Computed values

- silicon (Si), Ni_Si center, charge -2, spin 1, about C3v symmetry, nucleus: Si with 1 Ni at 2.26 Å and 3 Si at 2.33 to 2.34 Å, 2.26 Å from the atom with the most spin: DFT-HSE06 net spin on the atom (in its Voronoi cell) 0.012 electrons, net s spin on the atom (in its PAW sphere) -0.004 electrons, net p spin on the atom (in its PAW sphere) -0.008 electrons, net d spin on the atom (in its PAW sphere) 0.008 electrons